First-principles data

We ran HSE06+D3(BJ) on an ultrathin sheet of monoclinic V2Sn2S5Se3 in No. 8 (2-layer slab) (remark: doubtful: the cells may be in different spin or electronic states, so their differences needn't come from the stated change) and found that its net spin moment is 0.21 Bohr magnetons per atom.
We ran LDA on the (010) surface of TlInF3 in C2/m (8.7 Å film) and found that its calculated energy band gap is 1.99 eV.